First-principles data

compound, case, functional, remark, "minimum segregation energy over all sites, relative to a substitutional site in bulk NiSi (negative if bound) [eV]"
substitutional B on Si sites at the (110) twin boundary of MnP-type NiSi, 1 solute atom per 0.68 nm², PBEsol, not checked against measurements, -0.40